DFT results

Formula  Space group  System  Method  Result
Ti<sub>4</sub>FeRh  P4/mmm  -  DFT (LDA)  mean density of states in a window of roughly ±0.2 eV centred on E<sub>F</sub> 0.864 states/eV per atom
δ-tungsten mononitride  P-6m2  -  DFT (LDA)  mean density of states in a window of roughly ±0.2 eV centred on E<sub>F</sub> 0.522 states/eV per atom; mean Fermi speed 7.030 10⁵ m/s
NiAu<sub>2</sub>Cu<sub>5</sub>  Pmmm  same cell size and shape as NiZn<sub>2</sub>Cu<sub>5</sub>  DFT-r2SCAN  mean density of states in a window of roughly ±0.2 eV centred on E<sub>F</sub> 0.356 states/eV per atom
GeSnS<sub>2</sub>Te<sub>2</sub>  P-3m1  -  BEEF-vdW  mean density of states in a window of roughly ±0.2 eV centred on E<sub>F</sub> 0.579 states/eV per atom
TaC<sub>2</sub>  P6/mmm  same cell size and shape as TaB<sub>2</sub>  DFT-HSE06  mean density of states in a window of roughly ±0.2 eV centred on E<sub>F</sub> 0.388 states/eV per atom; mean Fermi speed 9.508 10⁵ m/s
NbIr<sub>2</sub>Co  Ama2  -  DFT-r2SCAN  mean density of states in a window of roughly ±0.2 eV centred on E<sub>F</sub> 0.556 states/eV per atom; ΔE relative to Cmcm 22.21 meV per atom
SbGaSeTe<sub>2</sub>  R3m  at p = 4 GPa  DFT (LDA)  mean density of states in a window of roughly ±0.2 eV centred on E<sub>F</sub> 0.241 states/eV per atom
Sn2TaTe6  C2/m  -  DFT (LDA)  mean density of states in a window of roughly ±0.2 eV centred on E<sub>F</sub> 0.457 states/eV per atom
LiNbPt<sub>2</sub>  P4/mmm  -  DFT (LDA)  mean density of states in a window of roughly ±0.2 eV centred on E<sub>F</sub> 0.615 states/eV per atom
Pb<sub>5</sub>Bi<sub>2</sub>OSe  P4/mmm  -  SG4  mean density of states in a window of roughly ±0.2 eV centred on E<sub>F</sub> 0.246 states/eV per atom; Hill-averaged shear modulus G<sub>H</sub> 16.46 GPa; polycrystalline Young's modulus (Hill) 44.68 GPa; elastic stiffness c11 86.14 GPa; elastic stiffness c12 31.58 GPa; elastic stiffness c13 31.60 GPa
Sr<sub>2</sub>MgNbO<sub>6</sub>  C2/m  (001)-plane biaxial strain: +3%  DFT-r2SCAN  mean density of states in a window of roughly ±0.2 eV centred on E<sub>F</sub> 0.638 states/eV per atom; elastic strain energy 16.93 meV per atom; mean in-plane stress σ<sub>∥</sub> (positive = tensile) 7.065 GPa
MoNb<sub>2</sub>Si<sub>3</sub>Ge<sub>3</sub>  C2  -  rev-vdW-DF2  mean density of states in a window of roughly ±0.2 eV centred on E<sub>F</sub> 0.333 states/eV per atom
Ga<sub>2</sub>NAs  R3m  (0001)-plane biaxial strain: -0.8%  DFT-r2SCAN  mean density of states in a window of roughly ±0.2 eV centred on E<sub>F</sub> 0.110 states/eV per atom; elastic strain energy 1.383 meV per atom; mean in-plane stress σ<sub>∥</sub> (positive = tensile) -1.684 GPa
HgMoIr<sub>2</sub>  P4/mmm  -  DFT-r2SCAN  mean density of states in a window of roughly ±0.2 eV centred on E<sub>F</sub> 0.515 states/eV per atom; mean Fermi speed 6.462 10⁵ m/s
WMoRu<sub>2</sub>  P4/mmm  -  rMS-RPBEl  mean density of states in a window of roughly ±0.2 eV centred on E<sub>F</sub> 0.986 states/eV per atom; mean Fermi speed 5.367 10⁵ m/s
HfZr<sub>5</sub>GaSb<sub>2</sub>  Amm2  (001)-plane biaxial strain: -1%  HISS+SOC  mean density of states in a window of roughly ±0.2 eV centred on E<sub>F</sub> 0.267 states/eV per atom
CuPt<sub>4</sub>Ni<sub>3</sub>  I4/mmm  -  DFT-PBEsol  mean density of states in a window of roughly ±0.2 eV centred on E<sub>F</sub> 1.338 states/eV per atom; spin polarisation in the vicinity of the Fermi level -27.91 %; Hill-averaged shear modulus G<sub>H</sub> 94.19 GPa; polycrystalline Young's modulus (Hill) 250.2 GPa; elastic stiffness c11 345.6 GPa; elastic stiffness c12 205.3 GPa
Ba<sub>2</sub>IrRhNb<sub>2</sub>F<sub>2</sub>  P-4m2  -  vdW-DF3-opt2  mean density of states in a window of roughly ±0.2 eV centred on E<sub>F</sub> 0.941 states/eV per atom
Sr<sub>6</sub>AlInO<sub>2</sub>  Fm-3m  (001)-plane biaxial strain: +1.5%  r2SCAN-L  mean density of states in a window of roughly ±0.2 eV centred on E<sub>F</sub> 0.866 states/eV per atom
Nb<sub>3</sub>CoFe<sub>2</sub>  P4/mmm  -  DFT-r2SCAN  mean density of states in a window of roughly ±0.2 eV centred on E<sub>F</sub> 0.757 states/eV per atom; spin polarisation in the vicinity of the Fermi level 61.03 %; largest local spin magnetic moment μ<sub>spin</sub> 1.826 μB
Mg<sub>2</sub>AlSi<sub>2</sub>  Immm  -  r2SCAN+D3(BJ)  mean density of states in a window of roughly ±0.2 eV centred on E<sub>F</sub> 0.307 states/eV per atom
Ta<sub>2</sub>Re<sub>4</sub>W  C2/m  -  DFT (LDA)  mean density of states in a window of roughly ±0.2 eV centred on E<sub>F</sub> 0.709 states/eV per atom
NbMoCu3Al3  Pmm2  +2.4% uniaxial strain along [001], other dimensions held  DFT (LDA)  mean density of states in a window of roughly ±0.2 eV centred on E<sub>F</sub> 0.590 states/eV per atom
IrRuZnGa  F-43m  (110) plane strained biaxially by +2%, remaining dimensions unchanged  DFT-r2SCAN  mean density of states in a window of roughly ±0.2 eV centred on E<sub>F</sub> 0.923 states/eV per atom; mean Fermi speed 4.438 10⁵ m/s; elastic strain energy 16.42 meV per atom; mean in-plane stress σ<sub>∥</sub> (positive = tensile) 9.381 GPa